Computed values

formula & case & theory & remark & result \\
\hline
amorphous InGaZnO4 of low density (5.53 g/cm³) & O atom (bonded to 1 In, 1 Ga and 2 Zn at 1.85 to 2.14 Å), defect-free, quenched sample 3 & DFT-r2SCAN & such values missed their lab check; a learned potential made the glass & ¹⁷O NMR quadrupolar coupling parameter C_Q -2.04 MHz; EFG asymmetry parameter η 0.76 \\
amorphous In-Ga-Zn oxide (In:Ga:Zn = 3:2:1) & O atom (bonded to 1 In, 1 Ga and 2 Zn; 3.16 Å from the defect) at interstitial H (charge +1; as a hydroxyl; nearest metals In at 2.5 Å, In at 2.7 Å, In at 2.7 Å, In at 2.9 Å and Ga at 2.9 Å) & LAK on r²SCAN geometries & such values missed their lab check; a learned potential made the glass & ¹⁷O NMR quadrupolar coupling parameter C_Q -2.43 MHz \\
a-InZnO (In:Zn = 1:3) & O atom (bonded to 2 In and 2 Zn; 3.18 Å from the defect) at an O vacancy (charge 0; the missing O was bonded to 1 In and 3 Zn; nearest metals Zn at 1.7 Å, Zn at 1.8 Å, In at 2.0 Å, Zn at 2.4 Å and In at 3.3 Å) & HSE06 on r²SCAN geometries & such values missed their lab check; a learned potential made the glass & ¹⁷O NMR quadrupolar coupling parameter C_Q -1.65 MHz \\
a-In–Ga–Zn–O with cation ratio In:Ga:Zn = 1:1:4 & O atom (bonded to 1 Ga and 2 Zn at 1.81 to 2.02 Å), defect-free, quenched sample 2 & HSE06 on r²SCAN geometries & such values missed their lab check; a learned potential made the glass & ¹⁷O NMR quadrupolar coupling parameter C_Q -4.47 MHz \\
a-In–Ga–Zn–O with cation ratio In:Ga:Zn = 3:1:2 & O atom (bonded to 1 In, 1 Ga and 2 Zn at 1.92 to 2.22 Å), defect-free, quenched sample 6 & DFT-r2SCAN & such values missed their lab check; a learned potential made the glass & ¹⁷O NMR quadrupolar coupling parameter C_Q 3.10 MHz; EFG asymmetry parameter η 0.62 \\
amorphous In-Ga-Zn oxide (In:Ga:Zn = 2:1:1) & O atom (bonded to 3 In and 1 Ga at 1.96 to 2.19 Å), defect-free, quenched sample 2 & r²SCAN with semicore states & such values missed their lab check; a learned potential made the glass; the sign means little, as η is near 1 & ¹⁷O NMR quadrupolar coupling parameter C_Q 2.31 MHz \\
a-In–Ga–Zn–O with cation ratio In:Ga:Zn = 10:1:1 & O atom (bonded to 4 In; 2.98 Å from the defect) at interstitial H (charge -1; as H on metal; nearest metals In at 1.9 Å, In at 2.2 Å, In at 2.6 Å, In at 3.2 Å and In at 3.3 Å) & DFT-r2SCAN & such values missed their lab check; a learned potential made the glass; usually not the lowest form at this charge & ¹⁷O NMR quadrupolar coupling parameter C_Q -1.71 MHz; EFG asymmetry parameter η 0.58 \\
amorphous In-Ga-Zn oxide (In:Ga:Zn = 4:2:3) & O atom (bonded to 1 In, 1 Ga and 2 Zn at 1.87 to 2.20 Å), defect-free, quenched sample 4 & HSE06 on r²SCAN geometries & such values missed their lab check; a learned potential made the glass; the sign means little, as η is near 1 & ¹⁷O NMR quadrupolar coupling parameter C_Q 2.22 MHz \\
a-In–Ga–Zn–O with cation ratio In:Ga:Zn = 3:1:1 & O atom (bonded to 2 In and 1 Ga; 3.85 Å from the defect) at interstitial H (charge -1; as a hydroxyl; nearest metals In at 2.7 Å, In at 2.7 Å, In at 3.0 Å, In at 3.3 Å and In at 3.5 Å) & LAK on r²SCAN geometries & such values missed their lab check; a learned potential made the glass; it may ionize in a larger cell; metals trap two of the electrons, and in HSE06 such forms are almost never as stable as charge +1 & ¹⁷O NMR quadrupolar coupling parameter C_Q 3.13 MHz \\
amorphous Ga2O3 & O atom (bonded to 3 Ga; 2.59 Å from the defect) at an O vacancy holding two H (charge 0; as two H on metals; the missing O was bonded to 4 Ga; nearest metals Ga at 1.8 Å, Ga at 2.1 Å, Ga at 2.2 Å, Ga at 2.3 Å and Ga at 3.2 Å) & HSE06 on r²SCAN geometries & such values missed their lab check; a learned potential made the glass & ¹⁷O NMR quadrupolar coupling parameter C_Q 4.76 MHz \\
amorphous In₂O₃ & O atom (bonded to 4 In at 2.14 to 2.27 Å), defect-free, quenched sample 2 & LAK on r²SCAN geometries & such values missed their lab check; a learned potential made the glass & ¹⁷O NMR quadrupolar coupling parameter C_Q -2.11 MHz \\
a-In–Ga–Zn–O with cation ratio In:Ga:Zn = 4:1:1 & O atom (bonded to 2 In and 2 Ga; 2.97 Å from the defect) at an O vacancy (charge +2; the missing O was bonded to 3 In and 1 Ga; nearest metals Ga at 2.1 Å, In at 2.5 Å, In at 2.5 Å, In at 2.6 Å and Zn at 2.8 Å) & LAK on r²SCAN geometries & such values missed their lab check; a learned potential made the glass & ¹⁷O NMR quadrupolar coupling parameter C_Q -3.26 MHz \\